RPBE-D3//r²SCAN+rVV10 gives SiPh(OMe)3 adsorbed on α-cristobalite SiO2(101) with 4.9 single silanols per nm² (coverage 0.61 per nm², intact) (remark: the same calculation in r2SCAN+rVV10 missed its lab check) an adsorption energy (negative if bound) of -0.97 eV.

RPBE-D3//r²SCAN+rVV10 predicts that Hf(NEtMe)4 adsorbed on Si(110), with one H on each top Si atom (coverage 0.60 per nm², intact) (remark: not checked against measurements) has an adsorption energy (negative if bound) of -0.66 eV.